First-principles data

With PBEsol, we obtain for cerium-doped tetragonal-phase ZrO₂ (P42/nmc), doping level 12.5% of cation sites (0 GPa, Zr₂₈Ce₄O₆₄ quasirandom supercell, single configuration) (remark: the same calculation in r2SCAN+rVV10 missed its lab check) an energy relative to the polar orthorhombic Pca2_1 phase of 4.1 meV per formula unit.
With r2SCAN+rVV10, we obtain for B-doped m-Hf₀.₅Zr₀.₅O₂ (P21/c), 12.5 cat% B, with 3.12% compensating O vacancies (0 GPa, Hf₁₄Zr₁₄B₄O₆₂ quasirandom supercell, single configuration) (remark: not checked against measurements) an energy relative to the polar orthorhombic Pca2_1 phase of -53.6 meV per formula unit.
Calculations on the antipolar Pbca polymorph of HfO₂ containing 12.5% tantalum in its cation sublattice and 6.25% nitrogen in its anion sublattice (0 GPa, Hf₂₈Ta₄O₆₀N₄ quasirandom supercell, single configuration) with r2SCAN+rVV10 (remark: not checked against measurements) yield an energy relative to the polar orthorhombic Pca2_1 phase of -12.4 meV per formula unit.
With r2SCAN, we obtain for antipolar o-HfO₂ (Pbca) with 3.12% of cation sites occupied by Gd and 3.12% by Ta (0 GPa, Hf₃₀GdTaO₆₄ quasirandom supercell, single configuration) (remark: not checked against measurements) an energy relative to the polar orthorhombic Pca2_1 phase of -16.0 meV per formula unit.